Calculated properties

According to HISS, Mg₆Pt₅Ag(001) (space group P2/m, No. 10) (13.7 Å thick film) has an electron work function of 4.27 eV.

At the r2SCAN level, BaLaTe₂(10-10) (space group R-3m, No. 166) (8.0 Å thick film) shows an electron work function of 3.00 eV.

At the r2SCAN level, NpAu₂Si₂(100) (space group I4/mmm, No. 139) (4.2 Å thick film) (remark: doubtful) shows an electron work function of 4.30 eV.

According to r2SCAN, ScNi₅Al₄(110) (space group P4/mmm, No. 123) (8.2 Å thick film) has an electron work function of 4.36 eV.

According to HSEsol, the (100) surface of SrMg2Zn2 (space group I4/mmm) (11.0 Å film) has an electron work function of 3.32 eV.

According to AM05, ZnVO₃(001) (space group Pnma, No. 62) (10.1 Å thick film) has an electron work function of 4.35 eV.

According to r2SCAN, Ti₂MoSb(110) (space group P4/mmm, No. 123) (12.0 Å thick film) has an electron work function of 4.35 eV.

According to PBEsol, delta-Cr(001) (6.2 Å thick film) has an electron work function of 4.85 eV. Measurements on Cr (Im-3m) find a work function of 4.6 eV (average value).

According to r2SCAN, hexagonal ZrO(10-10) (16.7 Å thick film) has an electron work function of 3.69 eV.

At the SCAN+rVV10 level, a free-standing 2D crystal of CaC₁₂ (space group P6/mmm, No. 191) (2-layer slab) shows an electron work function of 3.53 eV.

According to PBEsol, In(001) (space group P4₁32, No. 213) (6.0 Å thick film) has an electron work function of 4.01 eV. In the lab, In (tetragonal, I4/mmm) shows a work function of 4.12 eV.

At the MS1 level, the (10-11) surface of Ti4C (space group R-3m) (10.3 Å film) shows an electron work function of 3.08 eV.